Simulation summary

Q: What does r²SCAN+U give for samarium cobaltite perovskite (121) (terminated by 4 O, with O beneath) (remark: 4f levels left out)?
A: The calculated gap at face is 1.21 eV.

Task: estimate the DFT (r2SCAN) result for a lutetium–silicon defect pair (Lu_Hf–Si_Hf) in m-hafnium oxide.
Answer: transition level above valence band (0/-1) 0.36 eV

Q: What does DFT (r2SCAN) give for PPt5Zn (100) (space group P4/mmm) (Pt3P-terminated, with Pt2Zn beneath)?
A: The work function is 5.38 eV.

Task: estimate the DFT (r2SCAN) result for AuSn4 (101) (space group I41/a) (Sn-terminated, with Sn, Sn, Sn and Au beneath and, on the other side, Sn-terminated, with Sn and Au beneath).
Answer: mean surface energy 0.39 J/m² and mean tensile surface stress averaged over directions 1.2 N/m